Calculated properties

[optB86b-vdW on r²SCAN geometries] Nb in Im-3m, interstitial rhodium (Rh_i) (remark: not checked against measurements): solution energy of Rh relative to bulk Rh = 2.22 eV
[r2SCAN meta-GGA] single W interstitial in borosilicate glass containing four B per 15 Si atoms, charge state 0, averaged over the lowest-energy site in each cell (remark: not checked against measurements; the glass is a bond-switching model): solution energy referenced to bulk W = 5.37 eV, incorporation energy relative to an isolated W atom = -2.55 eV
[r²SCAN on r²SCAN+rVV10 geometries] a-Na2Si2O5, one He atom, lowest-energy solute site in one amorphous cell, centred 2.71 Å from the nearest atom of the solute-free host, minimum solute–host separation r(He–Na) = 2.72 Å (remark: not checked against measurements; a learned potential made the glass): insertion energy (from the gas phase, negative when bound) = 0.01 eV
[PBEsol on rescaled r²SCAN geometries] TaN in P-6m2, interstitial P, most stable site, P takes a site of N and pushes that atom out, P next to 1 N and 6 Ta, host N displaced off the lattice sites, P taken from PH3 with release of H2 (remark: not checked against measurements; the small cell strains the interstitial, raising its energy): solution energy E_sol excluding zero-point energy = 7.11 eV, solution energy with zero-point vibrational energy (ZPVE) evaluated at the r2SCAN level = 6.97 eV
[RPBE on rescaled r²SCAN geometries] titanium nitride (Ti2N) in P42/mnm, chlorine trapped by the nitrogen vacancy, Cl neighboring 6 Ti, incl. N vacancy formation, μ_Cl from Cl2(g), μ_N from pure N (remark: not checked against measurements): solution energy E_sol excluding zero-point energy = 4.00 eV, solution energy with zero-point vibrational energy (ZPVE) evaluated at the r2SCAN level = 4.06 eV
[RPBE on r²SCAN geometries] nickel silicide (Ni2Si) in Pnma, interstitial iridium (Ir_i) (remark: not checked against measurements; the whole cell distorts, so it may depend on the cell's size; it pushes an atom of Ni off its site): solution energy of Ir relative to bulk Ir = 2.64 eV
[optB86b-vdW on r²SCAN geometries] molybdenum nitride (Mo2N) in I41/amd, interstitial palladium (Pd_i) (remark: not checked against measurements; the host's order may not be its lowest; the perfect host can distort, which makes this less sure; a lower, disordered structure isn't counted): solution energy of Pd relative to bulk Pd = 4.02 eV
[optB86b-vdW on r²SCAN geometries] V2AlC in P63/mmc, Ga on V's site (remark: not checked against measurements): solution energy of Ga relative to bulk Ga and bulk V = 2.89 eV
[PBEsol on rescaled r²SCAN geometries] intermetallic Ni2Al3 in P-3m1, nitrogen trapped by the nickel vacancy, N neighboring 4 Al, incl. Ni vacancy formation, μ_N from N2(g), μ_Ni from pure Ni (remark: not checked against measurements): solution energy E_sol excluding zero-point energy = 1.49 eV, solution energy with zero-point vibrational energy (ZPVE) evaluated at the r2SCAN level = 1.50 eV
[r2SCAN meta-GGA] VSi2 in P6222, interstitial O, most stable site, O next to 2 Si and 2 V, O taken from O2 gas (remark: not checked against measurements): solution energy E_sol excluding zero-point energy = 0.18 eV, zero-point-corrected energy of solution ΔE_sol = 0.23 eV
[r2SCAN meta-GGA] ruthenium silicide (RuSi) in Pm-3m, indium dopant on a ruthenium site (In_Ru), chemical potentials bounded by the elemental phases or spontaneous vacancy formation, competing compounds not considered (remark: not checked against measurements; may not be converged with the cell's size): defect formation energy of dissolved In, Ru-rich chemical potentials, bulk In reference = 4.59 eV, defect formation energy of dissolved In, Si-rich chemical potentials, bulk In reference = 4.32 eV
[r²SCAN+rVV10 on rescaled r²SCAN geometries] intermetallic NbAl3 in I4/mmm, helium trapped by the aluminum vacancy, He–vacancy complex on the most favourable inequivalent Al site, first shell 4 Nb and 8 Al, with vacancy formation, He drawn from the gas phase, Al reservoir the pure element (remark: not checked against measurements): solution energy E_sol excluding zero-point energy = 3.97 eV, solution energy with zero-point vibrational energy (ZPVE) evaluated at the r2SCAN level = 4.03 eV
[PBEsol on r²SCAN geometries] tantalum boride (TaB2) in P6/mmm, interstitial tin (Sn_i) (remark: not checked against measurements; it pushes an atom of B off its site): solution energy of Sn relative to bulk Sn = 13.51 eV
[optB86b-vdW on r²SCAN geometries] titanium aluminum nitride (Ti2AlN) in P63/mmc, yttrium dopant on an aluminum site (Y_Al) (remark: not checked against measurements): solution energy of Y relative to bulk Y and bulk Al = 2.03 eV
[PBEsol on r²SCAN geometries] titanium silicide (TiSi) in Pnma, yttrium dopant on a titanium site (Y_Ti) (remark: not checked against measurements): solution energy of Y relative to bulk Y and bulk Ti = 1.11 eV
[r²SCAN+rVV10 on rescaled r²SCAN geometries] ZrSi2 in Cmcm, F trapped at a vacancy of Si, the lowest of the inequivalent Si sites, F next to 2 Zr and 3 Si, including the vacancy's formation, F taken from F2 gas, removed Si referred to the pure element (remark: not checked against measurements): solution energy E_sol excluding zero-point energy = -1.99 eV, solution energy with zero-point vibrational energy (ZPVE) evaluated at the r2SCAN level = -1.97 eV
[PBEsol on rescaled r²SCAN geometries] Mo3Si in Pm-3n, N trapped at a vacancy of Mo, N next to 1 Si and 3 Mo, including the vacancy's formation, N taken from NH3 with release of H2, removed Mo referred to the pure element (remark: not checked against measurements): solution energy E_sol excluding zero-point energy = 3.92 eV, solution energy with zero-point vibrational energy (ZPVE) evaluated at the r2SCAN level = 3.49 eV
[RPBE on r²SCAN geometries] molybdenum silicide (MoSi2) in I4/mmm, yttrium dopant on a molybdenum site (Y_Mo), chemical potentials bounded by the elemental phases or spontaneous vacancy formation, competing compounds not considered (remark: not checked against measurements; may not be converged with the cell's size): defect formation energy of dissolved Y, Mo-rich chemical potentials, bulk Y reference = 3.37 eV, defect formation energy of dissolved Y, Si-rich chemical potentials, bulk Y reference = 1.99 eV
[r2SCAN meta-GGA] amorphous SiO2 with one OH group to six Si, containing one interstitial Ir atom, charge state q = -1, electron chemical potential at midgap, average over the cells' most stable sites (remark: not checked against measurements; the glass is a bond-switching model): solution energy referenced to bulk Ir = 4.72 eV, incorporation energy relative to an isolated Ir atom = -2.38 eV
[optB86b-vdW on r²SCAN geometries] NiSi in Pnma, Os on Si's site (remark: not checked against measurements): solution energy of Os relative to bulk Os and bulk Si = 3.09 eV
[r²SCAN+rVV10 on rescaled r²SCAN geometries] titanium aluminum nitride (TiAlN2) in I41/amd, helium trapped by the titanium vacancy, He next to 6 N, one Al atom moved from its own site to a site of Ti, including the vacancy's formation, He taken from He gas, removed Ti referred to the pure element (remark: not checked against measurements): solution energy E_sol excluding zero-point energy = 3.51 eV, solution energy with zero-point vibrational energy (ZPVE) evaluated at the r2SCAN level = 3.62 eV
[r2SCAN meta-GGA] Pd2Si in P-62m, Ta on Si's site, the lowest of the inequivalent sites (remark: not checked against measurements): solution energy of Ta relative to bulk Ta and bulk Si = 1.80 eV
[optB86b-vdW on r²SCAN geometries] HfB2 in P6/mmm, Cr on Hf's site (remark: not checked against measurements; may not be converged with the cell's size): solution energy of Cr relative to bulk Cr and bulk Hf = 3.30 eV
[optB86b-vdW on r²SCAN geometries] niobium carbide (NbC) in Fm-3m, potassium dopant on a niobium site (K_Nb), chemical potentials bounded by the elemental phases or spontaneous vacancy formation, competing compounds not considered (remark: not checked against measurements; may not be converged with the cell's size): defect formation energy of dissolved K, Nb-rich chemical potentials, bulk K reference = 5.72 eV, defect formation energy of dissolved K, C-rich chemical potentials, bulk K reference = 5.60 eV